DFT results

DFT-HSE06 run on Ni5SnAs2, (001) film, about 11 Å thick (on the ordered crystal's own axes) finished: DOS near E_F (about ±0.2 eV) = 0.284 states/eV per atom